Calculated properties

We ran r²SCAN+rVV10, for the best-conducting or the mean polarisation on InGeBi in Pnma and found that its lowest plasmon energy for the most conductive or the average polarisation is 13.49 eV.

When La₃SnN in #221 is calculated with r²SCAN, for the best-conducting or the mean polarisation (remark: above a zero of ε1 at 1.51 eV that is too damped to count), the lowest plasmon energy for the most conductive or the average polarisation is 10.96 eV.

We ran r²SCAN, for the best-conducting or the mean polarisation on CrHf₄N₅ in #166 (remark: above a zero of ε1 at 3.12 eV that is too damped to count) and found that its lowest plasmon energy for the most conductive or the average polarisation is 16.05 eV.

We ran r²SCAN, for the best-conducting or the mean polarisation on Hf4PdCu in P4/mmm (remark: above a zero of ε1 at 0.80 eV that is too damped to count) and found that its lowest plasmon energy for the most conductive or the average polarisation is 16.07 eV.